DFT results

Ta substituting for one Al atom in the first atomic layer of Al-terminated γ-TiAl(110), planes indexed using the cell with four atoms | rev-vdW-DF2 | z(Ta) − z(top atoms of clean surface) 0.03 angstrom | distance of Ta from the ideal lattice position 0.03 angstrom | minimum Ta–Ti interatomic distance 2.70 angstrom | minimum Ta–Al interatomic distance 2.75 angstrom | AIM atomic charge q_Ta -0.83 e | maximum displacement of the host atoms 0.12 angstrom
α-cristobalite SiO2(101) with 4.9 single silanols per nm², etch step (*O)3Si(OCH3) + HCl(g) → (*O)2SiCl(OCH3) + *OH (HCl breaking the Si-O back bond), 1.63 nm² cell | rev-vdW-DF2//r2SCAN+rVV10 (remark: r2SCAN+rVV10 missed its lab check on barriers) | E(TS) − E(adsorbed reactants) 1.55 eV | transition-state energy minus the sum of the isolated reactant energies 1.10 eV | reverse activation barrier 0.23 eV
decomposition of surface-bound MoCl3 to surface-bound MoCl2 and chlorine adatom on Mo(111) | harmonic transition-state theory on rev-vdW-DF2 (remark: this method missed its lab check on barriers) | base-10 logarithm of the forward reaction rate constant in s⁻¹ at 200 °C 10.2 | base-10 logarithm of the forward reaction rate constant in s⁻¹ at 300 °C 10.7 | base-10 logarithm of the forward reaction rate constant in s⁻¹ at 400 °C 11.0 | 300 °C reverse rate constant per site at unit coverages, log10(k/s⁻¹) 8.5
CH3CH2I on W(110) | detailed balance with unit sticking on rev-vdW-DF2 (remark: this method missed its lab check on binding energies) | log10(k_des/s⁻¹) at 200 °C 2.3 | log10(k_des/s⁻¹) at 300 °C 4.7 | log10(k_des/s⁻¹) at 400 °C 6.3
an O vacancy near the interface of amorphous HfO2 on amorphous SiO2, 1.2 Å into the amorphous HfO2 from interface 1, total charge 0, reaction: the O vacancy + H2 → 2 H on its cations | HSE06 (remark: one path at one site in one model; the H2 is bound to the site; may include a change elsewhere in the stack; not checked against measurements) | forward barrier height 0.15 eV | reverse energy barrier 1.99 eV | EFS − EIS -1.84 eV
the gas-phase dissociation NEt3 → CH3CH2N(CH2)CH2CH3 + CH3, parent molecule: triethylamine | B2GP-PLYP-D3(BJ)//ωB97X-D3(BJ) (remark: not checked against measurements) | bond dissociation energy at 0 K 3.25 eV
reaction CuI(g) → Cu(g) + I(g) | B2GP-PLYP-D3(BJ)//ωB97X-D3(BJ) (remark: not checked against measurements; includes a large, rough spin-orbit shift) | bond dissociation energy at 0 K 2.76 eV
decomposition of surface-bound CH3CH2CH2C to surface-bound CH2CH2CH2C and hydrogen adatom on Ru(0001) | harmonic transition-state theory on rev-vdW-DF2 (remark: this method missed its lab check on barriers) | base-10 logarithm of the forward reaction rate constant in s⁻¹ at 200 °C 6.3 | base-10 logarithm of the forward reaction rate constant in s⁻¹ at 300 °C 7.3 | base-10 logarithm of the forward reaction rate constant in s⁻¹ at 400 °C 8.0 | 300 °C reverse rate constant per site at unit coverages, log10(k/s⁻¹) 4.6
electron-impact production of N⁺ from gaseous AsN with neutral As and 2 free electrons in the final state, parent molecule: arsenic mononitride | PBE0-D3(BJ)//ωB97X-D3(BJ) | thermodynamic threshold (T = 0 K) 19.22 eV
SiO2 on Si(001) (model 3), Si atom (bonded to 2 O at 1.62 to 1.85 Å and 2 Si at 2.34 to 2.38 Å; 4.3 Å from the defect's centre; 0.8 Å into the Si from the interface) at a Si vacancy (charge +1; spin moment 1 μB; 0.6 Å into the Si from the interface) in a stack | HSE06 ΔSCF (remark: atoms' shifts narrowly missed their lab check; one small model of the interface; the mean of any spin-split line; includes a wider rearrangement of the stack; atoms move off their sites; not converged with the cell's size; the frozen core made Si's shifts 12% too large in test molecules) | ΔBE(Si 2p) vs. the interior mean of defect-free Si 2.74 eV
MoSi2 (I4/mmm), free-standing 0.77 nm diameter [001] nanowire, 27 atoms per repeat, as Mo9Si18, 300 K, current along the wire | PBEsol on rescaled r2SCAN geometries (remark: not checked against measurements) | G_ball (ΔEF = -0.2 eV) 6.59 G₀ | G_ball (ΔEF = -0.1 eV) 7.21 G₀ | G_ball (ΔEF = +0.1 eV) 4.87 G₀ | G_ball (ΔEF = +0.2 eV) 4.61 G₀
Br in place of one Si atom 1.4 Å below the Si-terminated NiSi2(111) surface, Br relaxes off the site | rev-vdW-DF2 (remark: this method missed its lab check on pure metals; metastable, as the impurity lies over 1 eV lower away from the site) | substitutional formation energy E_f (μ_Br from gaseous HBr minus 1/2 H2, μ_Si from bulk solid Si) 2.91 eV | segregation energy relative to the equivalent site 4.6 Å below the surface (negative if this site is favored) -0.19 eV